Computed values

Compound, Space group, Case, Functional, Remark, Result
F interstitial in amorphous In-Zn-O (In:Zn = 1:2), -, mean value over the sites, r2SCAN, a learned potential made the glass; not checked against measurements; a lower hop is often missed; one hop doesn't show how mobile it is, minimum E_a for a single F hop (q = -1) 0.97 eV
an O vacancy with added H near the interface of SiO2 on Si0.5Ge0.5(001) strained to Si, -, 0.3 Å into the Si0.5Ge0.5 from interface 1, HSE06, one site in one model; this method missed its lab check, +1/0 trap level above the Si0.5Ge0.5 valence band edge 0.34 eV; 0/-1 trap level above the Si0.5Ge0.5 valence band edge 0.39 eV
CuAu-ordered Ga0.5Al0.5As, -, "interstitial Pd, chemically ordered alloy", DD-RSH-CAM, -, "shortest Pd–Al bond length, q = +1 2.57 Å; shortest Pd–As bond length, q = 0 2.57 Å"
ordered Hf0.5Zr0.5O2, No. 7, "La-N pair (La_Hf–N_O), ordered alloy, ground-state structure in each charge state", HSE06, the pair may not be bound; not checked against measurements, "lowest principal value of the force dipole tensor at defect charge q = -2, Fermi level at the top of the valence band (positive when it dilates the crystal) 17.4 eV; P_2 (principal elastic dipole components ordered P_1 ≤ P_2 ≤ P_3, positive = expansive), q = -2, E_F = E_VBM 25.8 eV; elastic dipole tensor, max. principal value (q = -2, E_F at VBM, > 0 for expansion) 32.0 eV"
amorphous indium gallium oxide with an atomic In:Ga ratio of 1:1, -, "O atom (bonded to 2 In and 2 Ga at 1.94 to 2.24 Å), quenched sample no. 5, free of defects", HSE06 on r²SCAN geometries, such values missed their lab check; a learned potential made the glass, C_Q (e²qQ/h) of ¹⁷O 3.47 MHz
hexagonal GaN, -, "Fe-Ge pair (Fe_Ga–Ge_Ga), charge +1, spin 5/2, about Cs symmetry, nucleus: Ga with 4 N at 1.93 to 1.99 Å, 3.18 Å from the atom with the most spin, mean of 2 alike", r²SCAN on HSE06 geometries, the isotropic part lacks core polarization; in a test radical the isotropic part was over 25% off the all-electron value, ⁶⁹Ga isotropic hyperfine coupling 8.13 MHz; axial hyperfine coupling constant b of ⁶⁹Ga (with A∥ = a + 2b) 1.11 MHz
TaC, No. 225, "free-standing [100] nanowire (d = 1.01 nm), 32 atoms per unit cell, composition Ta16C16", RPBE on rescaled r²SCAN geometries, -, N(E_F) 0.358 states/(eV atom)
ZnTe, F-43m, "N on Te's site next to a vacancy of Te, charge +1, Cs symmetry, local vibrational mode: the 6th highest of 6 found about its light atoms, mostly of atoms other than the defect's N, in a phonon gap", r2SCAN, the structure may be metastable in r2SCAN; further local modes may be missing, kinetic energy fraction of the mode localized on the larger contributor of the 2 Zn neighbors at 1.99 Å from the defect N 0.19; fraction of the mode's kinetic energy on a Zn atom 1.99 Å from the defect's N atom (smaller fraction of 2 such atoms) 0.18; mode KE fraction on one Zn (1.93 Å from defect N) 0.07; mode KE fraction on one Zn (2.01 Å from defect N) 0.04; fractional contribution of the defect's nitrogen atom to the kinetic energy of the mode 0.02
reaction Rh(EtCp)(CO)2* + H* → Rh(CO)2* + EtCpH* on Rh(111), -, EtCpH: 1-ethylcyclopentadiene, harmonic transition-state theory on rev-vdW-DF2, "this method missed its lab check on barriers; a ligand is bound by another atom than usual; the path may rise further; only an estimate, as no saddle converged", base-10 logarithm of the per-site reverse rate constant in s⁻¹ at 300 °C and unit coverages 3.6
β-Si3N4(10-10) functionalized with NH2 at 4.5/nm² and NH at 4.5/nm², -, "band of the antisymmetric C-H stretch of CH3 bonded to N (the 2nd highest in wavenumber of 3 such; 4 modes per cell) at the reacting site after the step N-H* + Hf(NMe2)4 → N-Hf(NMe2)3* + HNMe2, cell covering 1.3 square nanometres", PBEsol, "not checked against measurements; the product may have lower forms; rough, from few k-points", total in-plane IR intensity per cell (both components added) 160 km/mol
AlHCl2(ads) → AlCl2(ads) + H(ads) on Al/Cu-terminated θ-CuAl2(101), -, -, harmonic transition-state theory on optB88-vdW//rev-vdW-DF2, the same calculation in rev-vdW-DF2 missed its lab check on barriers, base-10 logarithm of the forward reaction rate constant in s⁻¹ at 200 °C 12.1; base-10 logarithm of the forward reaction rate constant in s⁻¹ at 300 °C 12.4; base-10 logarithm of the forward reaction rate constant in s⁻¹ at 400 °C 12.6; base-10 logarithm of the per-site reverse rate constant in s⁻¹ at 300 °C and unit coverages 10.8; reactive sticking coefficient at 300 °C (log10) 0.0
TiN, No. 225, "atomic H adsorbate on the (100)-oriented surface, surface: vicinal (501), unreconstructed, step direction: [010], terrace width: 10.5 Å, coverage: 1 H per 8.4 Å of step, site: terrace center, Ti neighbors: 1 (terrace)", PBEsol, converged only to about 0.04 eV, work-function shift Δφ with respect to the clean surface 0.62 eV